Calculated properties

Q: What does PET-MAD-S 1.6 (machine-learned potential) give for hexagonal BN in P-6m2 (remark: doubtful: it includes the strain energy of another functional's geometry)?
A: The formation energy is 1.18 eV atom⁻¹.
In the lab, BN (hexagonal, P63/mmc) shows a formation enthalpy of -254.4 kJ/mol (298 K).

Task: estimate the PW91 result for orthorhombic TiSi in Cmmm (+4.5% (001) biaxial strain, out-of-plane dimension fixed).
Answer: calculated bandgap energy 0.00 eV
Experimentally, unstrained TiSi (Pnma) has a band gap of 0 eV (metallic, no gap).

Q: What does GW (G₀W₀@PBE) give for rhombohedral AlGaN2 in R3m (uniaxial strain ∥ [11-20]: +1.5%)?
A: The calculated bandgap energy is 3.97 eV.

Task: estimate the PBE result for rhombohedral Al3BiO6 in R3.
Answer: bulk elastic modulus 172 GPa

Q: What does PET-OMat-S (machine-learned potential) give for tetragonal PbAgLiN2 in P-4m2?
A: The bulk elastic modulus is 70 GPa.

Q: What does MACE-MPA-0 (machine-learned potential) give for hexagonal Ni6ScAsP3 in P-6m2?
A: The atomic volume is 12.4 Å³/atom.

Task: estimate the HSEsol result for hexagonal AuNaSe in P6_3/mmc.
Answer: calculated bandgap energy 0.00 eV

Q: What does Stillinger-Weber (force field) give for CdZnSeTe in P3m1?
A: The lowest zone-centre optic mode frequency (negative when imaginary) is 69.00 cm^-1.

Task: estimate the PBE result for orthorhombic AlCu2Pt in Cmmm.
Answer: atomic volume 13.7 Å³/atom

Q: What does MACE-MPA-0 (machine-learned potential) give for tetragonal SnTiPb2O6 in I4mm?
A: The bulk elastic modulus is 76 GPa.

Task: estimate the r2SCAN result for tetragonal V3Ag2La2O10 in I4/mmm.
Answer: magnetization M 0.18 μ_B/atom

Task: estimate the PBE result for monoclinic GeSi2O6 in C2 (uniaxial strain ∥ [100]: +1%).
Answer: atomic volume 13.7 Å³/atom

Task: estimate the HSE06@PBE result for PbCl2 in P42/mnm.
Answer: calculated bandgap energy 3.86 eV
In the lab, PbCl2 (orthorhombic, Pnma) shows a band gap of 4.86 eV (5 K, from n=1 and n=2 excitons, assumed hydrogenic, exciton series).

Q: What does MACE-MPA-0 (machine-learned potential) give for tetragonal AlAgPtRu2 in I4mm (uniaxial strain ∥ [110]: +1.5%)?
A: The E_strain is 1.574 meV/atom and the longitudinal stress in uniaxial tension (+) or compression (−) is 2.244 GPa.

Q: What does MACE-MPA-0+D3(BJ) (machine-learned potential) give for rhombohedral ScSbSe2Te in R3m (remark: without LO-TO splitting)?
A: The highest optical phonon frequency at Γ is 257 cm^-1.

Q: What does r2SCAN+D3(BJ)-ATM give for SnSi5C6 in P3m1?
A: The calculated Eg (direct) is 2.772 eV.